Calculated properties

Q: What does DFT (PBEsol) give for HfO6Zr2 (No. 8)?
A: The volume is 13.5 Å³ per atom.

Task: estimate the DFT (r2SCAN) result for C2N3Nb6O (No. 8) (-1.2% (001) biaxial strain).
Answer: lowest optical phonon at the zone centre (negative if imaginary) 186.4 cm⁻¹

Q: What does hybrid DFT (HSE06) give for BaMg2Zn2 (No. 12)?
A: The calculated band gap is 0.00 eV.

Task: estimate the DFT (PBEsol) result for H6InLiRu (No. 149).
Answer: volume 9.7 Å³ per atom

Task: estimate the MACE-MPA-0 (machine-learned potential) result for Mo3V2 (No. 166).
Answer: lowest optical phonon at the zone centre (negative if imaginary) 199.1 cm⁻¹

Q: What does HISS give for Ca2La4In2SO (I4/mmm)?
A: The density of states within about 0.4 eV of the Fermi level is 0.449 states/eV per atom and the highest zone-centre vibration of the computed cell is 351.0 cm⁻¹.

Experiment gives unstrained La3O7Ta (orthorhombic weberite, Cmcm) a band gap of 4.6 eV.
Q: What does evGW0@r²SCAN give for weberite-type La3O7Ta (No. 63) (uniaxial [100] strain of -0.5%)?
A: The calculated smallest direct gap is 5.729 eV.

Task: estimate the PET-MAD-S 1.6 (machine-learned potential) result for BN3Ti4 (No. 221).
Answer: formation energy -1.67 eV per atom